a free-standing (100) film of 6 cation layers cut from monoclinic (P21/c) HfO2, bare by r²SCAN+rVV10 (remark: not checked against measurements; the k-mesh can miss a band edge) → IP (average of both sides) 7.56 eV, χ (mean of both faces) 3.37 eV, calculated band gap (counting any surface states) 4.19 eV
substrate-free ZrO2 film with a thickness of 3 cation layers, cut parallel to the (111) plane of the polar Pca21 crystal, polar c axis, F⁻ adsorption on the positive face and F-for-O substitution on the negative face, 1 of each per 46 Å² surface cell by HSE06 on r²SCAN+rVV10 geometries (remark: not checked against measurements; the k-mesh can miss a band edge) → IP of the P+ surface 8.07 eV, ionisation potential at the negatively polarised face 7.70 eV, electron affinity E_vac − E_C on the side with positive bound polarization charge 2.72 eV, E_ea (negatively polarised face) 2.35 eV, calculated band gap (counting any surface states) 5.35 eV
a free-standing (100) film of 6 cation layers cut from brookite (Pbca) TiO2, indexed on a 9.2 × 5.4 × 5.1 Å cell, with 1 NH3 taken up on each face per 28 Å² cell by r²SCAN+rVV10 (remark: not checked against measurements; sensitive to the arrangement of H; the k-mesh can miss a band edge) → IP (average of both sides) 6.19 eV, χ (mean of both faces) 3.48 eV, calculated band gap (counting any surface states) 2.71 eV
free-standing (100) film of 8 cation layers cut from body-centred tetragonal (P42/mnm) GaN, indices based on a 5.5 × 5.5 × 3.2 Å unit cell, bare surfaces by one-shot HSE06 on r²SCAN+rVV10 orbitals and geometries (remark: not checked against measurements; the k-mesh can miss a band edge) → IP (average of both sides) 6.40 eV, χ (mean of both faces) 3.30 eV, calculated band gap (counting any surface states) 3.10 eV
T-phase (P42/nmc) Hf0.5Zr0.5O2 (101) film with 3 layers of metal ions and vacuum on both sides, hkl for a 3.6 × 3.6 × 5.2 Å cell, Hf/Zr planes alternating, 4 × (O → 2 F) per face per 45 Å² by one-shot HSE06 on r²SCAN+rVV10 orbitals and geometries (remark: not checked against measurements; the film left that phase as it relaxed, and what it became depends on the search; the phase may yet survive in DFT; the k-mesh can miss a band edge) → IE (higher-E_vac face) 10.20 eV, ionization energy (IE) on the side with the lower vacuum energy 9.30 eV, higher-vacuum-level-side electron affinity 4.34 eV, lower-vacuum-level-side electron affinity 3.45 eV, calculated band gap (counting any surface states) 5.86 eV
isolated slab of 6 cation layers cut parallel to the (001) plane of β-Ga2O3 (space group C2/m), indexed on a 12.2 × 3.0 × 5.8 Å cell, 2×1 cell, with 1 × (3 O replaced by 2 N) on each face per 37 Å² cell by r²SCAN+rVV10 (remark: not checked against measurements; the k-mesh can miss a band edge) → IP (average of both sides) 7.15 eV, χ (mean of both faces) 5.19 eV, calculated band gap (counting any surface states) 1.96 eV
substrate-free alpha-Al2O3 film (R-3c corundum) with (01-12) orientation and 14 layers of cations, indices based on a 4.8 × 4.8 × 13.0 Å unit cell, bare surfaces by one-shot HSE06 on r²SCAN+rVV10 orbitals and geometries (remark: this method missed its lab check; the k-mesh can miss a band edge) → IP (bulk VBM, average of both sides) 8.13 eV